Computed values

- WSSe homobilayer with atomic sequence Se-W-S-S-W-Se from the bottom, on the sliding pathway from AbA BcB to AbA CaC, under 8 GPa of vertical compressive stress, atomic planes lettered upward, capitals mark anions: HSE06-D3(BJ) on r2SCAN+rVV10 geometries (remark: not checked against measurements) change in the electrostatic potential step (top vacuum minus bottom vacuum) 301.6 mV, magnitude of ΔP_2D/2 on switching (out-of-plane dipole per unit area) 1.335 pC/m